DFT results

Crystal & Space group & Method & Remark & Enthalpy of formation [eV/atom] & measured \\
\hline
CdHgSSe & R3m & GGA-PBE & - & -0.4 & - \\
VN & P63mc & MACE-MPA-0 (machine-learned potential) & doubtful: it relaxed to a cell whose proportions differ from the given one's by over 8% & -0.9 & VN (Fm-3m): formation enthalpy -217.2 kJ/mol (298 K) \\
InAlP2 & P-4m2 & PET-MAD-S 1.6 (machine-learned potential) & - & -0.5 & - \\
CoNiSi & P63/mmc & GGA-PBEsol & - & -0.5 & - \\
Ba2YZn4O8 & Cmmm & r²SCAN & doubtful: it includes the strain energy of another functional's geometry & -2.2 & - \\
Ta2NbSi6 & C222 & revPBE & doubtful: it includes the strain energy of another functional's geometry & -0.5 & - \\
Co3Fe2Ni & Pmm2 & GGA-PBE & doubtful: it includes the strain energy of another functional's geometry & 0.0 & - \\
BaCaBi2Sb2 & Cm & AM05 & doubtful: it includes the strain energy of another functional's geometry & -0.5 & - \\